Computed values

## NiMn2NbO6 (P1)
HSE06 results
shear modulus (Hill average): 65.93 GPa
Young's modulus (Hill average): 174.9 GPa
largest spin moment on one atom: 4.332 μB
Poisson's ratio (Hill average): 0.326
longitudinal speed of sound in a polycrystal: 6.846 km/s
transverse speed of sound in a polycrystal: 3.475 km/s

## FeRu₆Sb (P4/mmm, No. 123)
GGA-PBEsol results
density of states within about 0.2 eV of the Fermi level: 1.107 states/eV per atom